C15 ScAl2 in Fd-3m was studied in DFT-PBE, where its volume equals 18.2 Å³/atom.
Within PET-OMat-S (machine-learned potential), lanthanum bismuth aluminum oxide (LaBiAl2O6) in P42/mcm (under biaxial strain of -2% in the (001) plane) is found to have a volume of 10.8 Å³/atom.
Within DFT-PBEsol, strontium magnesium oxide (SrMgO2) in Pnma is found to have a density of 4.552 g/cm³, a mean distance to the nearest neighbour of 2.160 Å, a lattice constant a of 5.690 Å, a lattice constant b of 3.404 Å, a lattice constant c of 10.84 Å and a mean distance from the Mg site to its 4 nearest neighbours of 2.072 Å.
Within DFT-PBE, SnSiO4 in P63mc is found to have a volume of 22.8 Å³/atom.
Within DFT-PBEsol, MgZr2O5 in Cmcm (+1.5% biaxial strain in the (001) plane) is found to have an energy relative to the unstrained cell of 5.852 meV/atom and a mean in-plane stress, positive in tension of 4.848 GPa.
VPt2Si3 in Pmc21 (+1% biaxial strain in the (001) plane) was studied in DFT-r2SCAN, where its volume equals 14.5 Å³/atom.
HfSSe in P3m1 (under biaxial strain of +1.5% in the (0001) plane) was studied in PBE0, where its calculated smallest direct gap equals 3.059 eV.
Within DFT-PBE, tantala in Cmmm (+1% (100) biaxial strain, out-of-plane dimension fixed) (remark: doubtful) is found to have a mean electron mass of 0.43 m_e.
intermetallic PdAuAg6 in P4/mmm was studied in EAM (force field), where its lowest optical phonon at the zone centre (negative if imaginary) equals 74.17 cm⁻¹.
Within EAM (force field), intermetallic CoAg in P2/m is found to have a lowest optical phonon at the zone centre (negative if imaginary) of 32.92 cm⁻¹.
Within DFT-PBEsol, Zr2Al in I4/mcm (on the lattice of Zr2Fe) is found to have a mean distance to the nearest neighbour of 2.643 Å and a mean distance from the Al site to its 10 nearest neighbours of 2.762 Å.
Fe4OF7 in Pc was studied in PBE+U, where its net moment equals 0.00 μB/atom.